Calculated properties

With r2SCAN+rVV10, we obtain for a neutral Sb atom on Si's site in H-covered Si(001)-2×1, strained by +1.5% in its plane (2.44 nm² cell) (remark: a state is metallic, and so sensitive to the k-mesh) a Hirshfeld charge of the Sb atom (in the third atomic layer (between the dimer rows)) of 0.14 e, a Hirshfeld charge of the Sb atom (in the third atomic layer (under a dimer row)) of 0.13 e, a Hirshfeld charge of the Sb atom (in the fourth atomic layer (between the dimer rows)) of 0.14 e, a Hirshfeld charge of the Sb atom (in the fourth atomic layer (under a dimer row)) of 0.13 e, a Hirshfeld charge of the Sb atom (in the sixth atomic layer) of 0.14 e and a Hirshfeld charge of the Sb atom (in the ninth atomic layer) of 0.14 e.